MoSiAs (space group P4/nmm) was studied in PET-MAD-S 1.6 (machine-learned potential), where its enthalpy of formation equals -0.3 eV per atom.
lithium fluoride (LiF) (under 3 GPa) was studied in WC (remark: doubtful), where its hole conductivity effective mass (directional harmonic mean) equals 2.295 m₀.